Benchmark for Ba3AlSb3 (Cmce)

Density. Calculations give 4.87 g/cm³ with DFT (r2SCAN) and 4.96 g/cm³ with r2SCAN+rVV10. In the lab it is 4.998 g/cm³ (orthorhombic, X-ray density).